Calculations on PbEuI4 in P2/m with r2SCAN+rVV10 yield an electron mass within layers of 0.42 m_e, an electron density of states mass of 0.93 m_e, an effective density of conduction states at 300 K of 2.2e+19 per cm³, a distance to the next conduction band of its spin of 0.43 eV, a distance to the conduction bottom of the other spin of 0.03 eV and a hole mass of 30 m_e. With r2SCAN+rVV10, we obtain for SrPd2F6 in C2/m an electron mass within layers of 0.58 m_e, an electron density of states mass of 1.7 m_e, an effective density of conduction states at 300 K of 5.5e+19 per cm³, a distance to the next conduction band of 0.46 eV, a hole mass of 8.0 m_e and a hole mass within layers of 7.2 m_e. Calculations on SnON in C2/m with r2SCAN+rVV10 yield an electron mass within layers of 0.69 m_e, an electron density of states mass of 2.2 m_e, an effective density of conduction states at 300 K of 7.9e+19 per cm³, a distance to the next conduction band of 0.49 eV, a hole mass of 1.0 m_e and a hole mass within layers of 0.74 m_e. With r2SCAN+rVV10, we obtain for IrSbBr6 in C2 an electron mass within layers of 2.5 m_e, an electron density of states mass of 2.2 m_e, an effective density of conduction states at 300 K of 8.2e+19 per cm³, a distance to the next conduction band of 0.25 eV, a hole mass of 1.8 m_e and a hole mass within layers of 1.9 m_e. Calculations on CrNpSe4 in P2/m with r2SCAN+rVV10 yield an electron mass within layers of 1.8 m_e, an electron density of states mass of 3.8 m_e, an effective density of conduction states at 300 K of 1.9e+20 per cm³, a distance to the next conduction band of its spin of 0.10 eV, a hole mass of 3.8 m_e and a hole mass within layers of 2.5 m_e. Calculations on PdTeBrCl in P-1 with r2SCAN+rVV10 yield an electron mass within layers of 0.56 m_e, an electron density of states mass of 1.1 m_e, an effective density of conduction states at 300 K of 3e+19 per cm³, a distance to the next conduction band of 0.00 eV, a hole mass of 1.4 m_e and a hole mass within layers of 1.4 m_e. With r2SCAN+rVV10, we obtain for ZrGeTe3Se in Cmc21 an electron mass within layers of 0.46 m_e, an electron density of states mass of 0.97 m_e, an effective density of conduction states at 300 K of 2.4e+19 per cm³, a distance to the next conduction band of 0.00 eV, a hole mass of 0.62 m_e and a hole mass within layers of 0.62 m_e. With r2SCAN+rVV10, we obtain for LuSe2Br2 in P-1 an electron mass within layers of 5.8 m_e, an electron density of states mass of 6.8 m_e, an effective density of conduction states at 300 K of 4.5e+20 per cm³, a distance to the next conduction band of 1.18 eV, a hole mass of 4.5 m_e and a hole mass within layers of 5.5 m_e.